formula & space group & functional & result \\
\hline
Sc$_2$TaAsO$_8$ & Cmmm & SevenNet-l3i5 (machine-learned potential) & Voigt–Reuss–Hill shear modulus 93.58 GPa; Young's modulus (Voigt–Reuss–Hill average) 241.1 GPa; VRH Poisson's ratio 0.288; longitudinal sound velocity v$_l$ (polycrystalline) 7.438 km s⁻¹; v$_t$ (polycrystal) 4.057 km s⁻¹; Debye temperature Θ$_D$ from the average sound velocity 596.3 K \\
ZnInGa & P4/nmm & PET-OMAD-S (machine-learned potential) & Voigt–Reuss–Hill shear modulus 17.26 GPa; Young's modulus (Voigt–Reuss–Hill average) 46.74 GPa; c$_{11}$ 84.16 GPa; c$_{12}$ 31.28 GPa; c$_{13}$ 40.30 GPa; c$_{33}$ 88.78 GPa \\